cubic LuPd2Sb (Fm-3m); rSCAN; density of states N(E) averaged over approximately EF ± 0.2 eV 0.238 states/eV per atom; average band velocity magnitude at EF 5.992 10⁵ m/s
Zr8Fe3Pt (C222); PBEsol; mean atomic volume 18.5 Å³/atom
rhombohedral Sc3Ti5N8 (R-3m); MACE-MPA-0 (machine-learned potential); lowest optical-branch frequency at the BZ center (negative for an imaginary mode) 137.4 cm^-1
tetragonal VWFe2Co8 (P-4m2); PBEsol (remark: doubtful); crystal density 10.16 g/cc; average nearest-neighbor distance 2.398 Å; unit-cell edge length a 4.557 Å; c 12.88 Å; mean bond length between the V site and its 16 nearest neighbours 2.698 Å